Simulation summary

EuCoGa2 in Cmcm by r²SCAN → mean atomic volume 18.6 Å3/atom
cryolite-type YNa₃F₆ in P2₁/c by HSE → theoretical direct band gap 8.89 eV
Nb₂ScSi₂ in I4/mmm by r²SCAN → mean atomic volume 17.9 Å3/atom
Ga6Te7I4 in Imm2 by r²SCAN → magnetization M 0.00 Bohr magnetons per atom
CsIO₄ in Pnma by diffusion Monte Carlo on cohesion (with LDA's fixed nodes) → diffusion Monte Carlo cohesive energy 2.87 eV per atom
V₂LiF₆ in P4₂/mnm by a test of r²SCAN+U+rVV10's magnetic order (no splitting calculated) → average altermagnetic splitting ⟨ΔE⟩ from HSE06 0.000 eV
ordered Rb₀.₅Na₀.₅N₃ in I4/mcm by r²SCAN → magnetization M 0.00 Bohr magnetons per atom
RbK2LuBr6 in P21 by r²SCAN+rVV10 → ρ_calc 3.90 g cm⁻³, cohesive energy 3.66 eV per atom
Zr2Al3C4 in P63/mmc by GGA-PBE → magnetization M 0.00 Bohr magnetons per atom
Er₂CaO₄ in Pnma by r²SCAN → E_f -3.71 eV per atom
Bi4Th3O8S4 in I4/mmm by r²SCAN+rVV10 → mean atomic volume 18.4 Å3/atom
MnSbO4 in I41md by r²SCAN → ρ_calc 6.05 g cm⁻³, energy above the convex hull of competing phases 8 meV per atom, cohesive energy 4.64 eV per atom, density of states at the Fermi level 0.12 per eV per atom